{"compound": "single Ru atom adsorbed on Mo(110) at a biaxial strain of −3%", "method": "r2SCAN+rVV10", "remark": "not checked against measurements", "hopping diffusion barrier E_hop along the lowest-barrier direction [eV]": 0.759}
{"compound": "a single Co adatom on Si(100)-(2×1), with one Cl on each dimer atom", "method": "HSE06//r2SCAN+rVV10", "remark": "the same calculation in r2SCAN+rVV10 missed its lab check on barriers; it lies within the top layers, so is no ordinary adatom; may depend on the cell and k-mesh; functionals disagree on its spin", "hopping diffusion barrier E_hop along the lowest-barrier direction [eV]": 0.560}
{"compound": "Mo monomer on Cu(100) with a quarter of the first-layer atoms replaced by Zr", "method": "r2SCAN+rVV10", "remark": "not checked against measurements; the adatom is metastable, as it's lower once it enters or rearranges the surface; functionals disagree on its spin; the added element's arrangement is assumed", "hopping diffusion barrier E_hop along the lowest-barrier direction [eV]": 0.333, "Ea for exchange with a surface atom [eV]": 0.000}
{"compound": "a single Ru adatom on Co(0001) with Zn in a quarter of its top layer", "method": "RPBE", "remark": "not checked against measurements; the added element's arrangement is assumed", "hopping diffusion barrier E_hop along the lowest-barrier direction [eV]": 0.850, "Ea for exchange with a surface atom [eV]": 1.354}
{"compound": "Ru monomer on Ta(110) with a quarter of the first-layer atoms replaced by Cr", "method": "DFT (PBEsol)", "remark": "not checked against measurements; the added element's arrangement is assumed", "hopping diffusion barrier E_hop along the lowest-barrier direction [eV]": 1.312, "Ea for exchange with a surface atom [eV]": 0.626}
{"compound": "lone Rh adatom on an Mg-doped Rh(111) surface (1/4 of top-layer sites substituted)", "method": "DFT (PBEsol)", "remark": "not checked against measurements; the added element's arrangement is assumed", "hopping diffusion barrier E_hop along the lowest-barrier direction [eV]": 0.923}
{"compound": "lone W adatom on W(110) capped with one pseudomorphic Pt monolayer", "method": "r2SCAN+rVV10", "remark": "not checked against measurements; the added element's arrangement is assumed", "hopping diffusion barrier E_hop along the lowest-barrier direction [eV]": 1.409, "Ea for exchange with a surface atom [eV]": 0.595}
{"compound": "isolated Mo adatom on a pseudomorphic Au monolayer on Ru(0001)", "method": "DFT (PBEsol)", "remark": "not checked against measurements; the added element's arrangement is assumed", "hopping diffusion barrier E_hop along the lowest-barrier direction [eV]": 0.039}